Computed values

## wurtz-kesterite Li2S4SnZn, (10-2) surface
r2SCAN+rVV10 results
surface energy per unit area: 0.63 J m-2

## monoclinic AlI6Sb (space group C2/m, no. 12), (130) surface
r2SCAN+rVV10 results
surface energy per unit area: 0.13 J m-2